Simulation summary

formula, space group, system, method, theoretical bandgap [eV]
Ga3AlP2SbAs, P1, at a pressure of 4 GPa, TASK, 1.2
Hf3S4Te2, P3m1, -, LDA, 0.0